Computed values

Q: What does r2SCAN ΔSCF give for an In atom (with a share of the trapped electrons; neighbours O at 2.16, 2.19, 2.19, 2.25 and 2.55 Å; nearest metal Zn at 2.63 Å; 2.0 Å from the defect) at an O vacancy (charge 0; the missing O was bonded to 1 In, 1 Ga and 2 Zn; nearest metals Zn at 1.8 Å, Ga at 1.9 Å, In at 2.0 Å, Zn at 2.5 Å and Zn at 3.7 Å) in non-crystalline InGaZnO₄ formed by cooling at 270 kelvin per picosecond (remark: not checked against measurements; a learned potential made the glass)?
A: The indium 3d core-level binding energy minus its mean value in the film without defects is -0.31 eV.

Q: What does RPBE ΔSCF on r2SCAN+rVV10 geometries give for a surface Ti atom (bonded to 5 N, and to N of the adsorbate; level with the adsorbate-free surface's top heavy atom; one of 3 alike) beside reacted Sn(NMe2)4 (split into C6H18N3Sn (on Ti) and C2H6N (on Ti)) on pristine TiN (100) facet (θ = 0.86 nm⁻²) (remark: its lab check passed, but had no case like this; other products may be lower)?
A: The binding energy offset of the titanium 2p3/2 photoemission peak from the substrate's own peak is 0.28 eV.

Q: What does ωB97X-D3(BJ) give for gaseous WCl6⁺ (doublet, cation of: tungsten hexachloride)?
A: The charge on the W atom from Hirshfeld population analysis (HPA) is 0.59 e, the lowest net atomic charge on Cl from Hirshfeld population analysis is 0.03 e, the highest q_Hirshfeld among the Cl atoms is 0.09 e, the Hirshfeld spin population ρ_spin(W) is 0.01, the least positive Hirshfeld spin population of any chlorine atom is 0.00 and the highest chlorine atomic spin population (Hirshfeld) is 0.50.

Task: estimate the transition-state theory on r2SCAN+rVV10 result for the reaction Si-H* + HfCp2Me2 → Si-Me* + HfH(C5H5)2Me (HfCp2Me2 = bis(cyclopentadienyl)dimethylhafnium) on Si(100)-(2×1) with two H per dimer, one on each dimer atom (1.18 nm² slab cell, gas phase at 10 Pa) (remark: this method missed its lab check on sticking probabilities; with estimated vibrations).
Answer: log10(net TOF / s⁻¹) at 150 °C, without competing reactions -11.1, log10(net TOF / s⁻¹) at 250 °C, without competing reactions -9.5, log10(net TOF / s⁻¹) at 350 °C, without competing reactions -8.4 and log10(net TOF / s⁻¹) at 450 °C, without competing reactions -7.6